r2SCAN run on CoFeN4Sr4 (#123) finished: largest atomic moment = 2.04 μB, magnetisation = 0.00 T, size of the spin polarisation at Fermi level = 0.00 %, lead of parallel spins over the best other order = -14 meV per magnetic atom